PtTi3 in Pm-3n, Re dopant on a Ti site, 1 in 24 / r2SCAN / density of states within about 0.4 eV of the Fermi level 1.054 states/eV per atom
Mn2ZnC in R3m / r2SCAN (remark: doubtful) / lowest optical phonon at the zone centre (negative if imaginary) 109.0 cm⁻¹